Simulation summary

bare Ru(0001) versus amorphous SiO2 with 4.1 OH per nm², initial uptake of RuO4 after the inhibitor butanal (100 Pa; a full layer wherever it stays), precursor at 10 Pa; transition-state theory on optB88-vdW//r2SCAN+rVV10 (no better than guessing on published processes) (remark: r2SCAN+rVV10 missed its lab check on sticking probabilities; first steps on ideal surfaces, not a film's selectivity; one patch of a glass that a learned potential made; the limits are for a further step that takes 1 s or no time; the slab has a lower form; this approach missed its lab check on selectivity); lower limit of log10 of the uptake-rate ratio Ru(0001)/SiO2 at 150 °C: 10.1; lower limit of log10 of the uptake-rate ratio Ru(0001)/SiO2 at 250 °C: 8.8; lower limit of log10 of the uptake-rate ratio Ru(0001)/SiO2 at 350 °C: 7.4; upper limit of log10 of the uptake rate on Ru(0001) over that on SiO2 at 150 °C: 22.2; upper limit of log10 of the uptake rate on Ru(0001) over that on SiO2 at 250 °C: 20.9; upper limit of log10 of the uptake rate on Ru(0001) over that on SiO2 at 350 °C: 19.5